We ran r2SCAN meta-GGA on CdLaPd2 (space group R-3m, No. 166) and found that its volume per atom is 22.1 Å³ per atom.
We ran HISS on WCo4NiSi9 (space group R3m, No. 160) ([1-100] axis strained uniaxially by -3.6%) and found that its calculated Eg is 0.00 eV.
We ran DFT (PBEsol) on Y2TaMoCSi2 (space group Cm, No. 8) and found that its density of states within about 0.2 eV of the Fermi energy is 0.420 states/eV per atom.
When TiPtS2Se2 (space group P-3m1, No. 164) is calculated with HSE06 hybrid DFT, the calculated Eg is 0.36 eV.